At the r²SCAN+rVV10 level, one Sr atom on free-standing monolayer 1T-HfSe2 with two Se vacancies, one in each face and as close as they can be (remark: this method missed its lab check; the empty opening is metastable) shows an E_bind at the most favourable binding site, free-atom reference, positive when bound of 3.25 eV, a transition-state energy relative to the isolated atom, for passage through the sheet of -1.67 eV, a most favourable site energy per Sr atom relative to bulk Sr of -1.27 eV, a formation energy of the pass-through transition state, referenced to bulk Sr of 0.31 eV, an energy at the most stable site relative to an adatom on the pristine sheet of 0.21 eV and an energy of the penetration transition state referenced to the adatom on the pristine sheet of 1.79 eV.
At the r2SCAN level, an O atom (bonded to 1 In and 3 Zn; 3.69 Å from the defect) at interstitial H (charge -1; as a hydroxyl; nearest metals Zn at 2.2 Å, In at 2.3 Å, In at 2.4 Å, In at 2.6 Å and Zn at 2.7 Å) in amorphous indium zinc oxide with an atomic In:Zn ratio of 2:1 (remark: not checked against measurements; a learned potential made the glass; it may ionize in a larger cell; metals trap two of the electrons, and in HSE06 such forms are almost never as stable as charge +1; includes a lasting rearrangement of the glass; without the cell's charged background, about 0.2 eV higher per unit of positive charge; with the core hole its sign may differ) shows an initial-state oxygen 1s core-electron binding energy minus its mean value in the film without defects of 0.51 eV and an O 1s BE shift (initial state only, same atom, defective minus pristine) of -0.01 eV.
According to ωB97M-V/SMD//B3LYP-D4 with 12 explicit outer waters plus a DLPNO-CCSD(T) correction found without them, the aqueous equilibrium [Co(H3SiO4)(H2O)5]²⁺ ⇌ [Co(H3SiO4)(OH)(H2O)4]⁺ + H⁺ (ligand, in any protonation state: silicate) (remark: the same calculation in ωB97M-V/SMD missed its lab check; the method's mean absolute error on like measurements is 1.9 log units) has a pKa value at 25 °C of 3.9.
According to r²SCAN on HSE06 geometries, La on Zr's site next to Sc on Hf's site in HfZrO4 [Pc] (polar orthorhombic phase, Hf and Zr in alternate (001) planes, charge -1, spin 1/2, about C1 symmetry, nucleus: O with 2 Zr at 2.04 to 2.17 Å and 1 Hf at 2.14 Å, 4.64 Å from the atom with the most spin) (remark: this charge is never the stable one; in a test radical the isotropic part was over 25% off the all-electron value) has an isotropic hyperfine parameter a for ¹⁷O of -3.70 MHz and an A_dip(¹⁷O) (A∥ = A_iso + 2A_dip) of -3.87 MHz.